When ZnCdO₂ [P4̄m2, #115] is calculated with DFT-r2SCAN, the magnetization M is 0.00 Bohr magnetons per atom.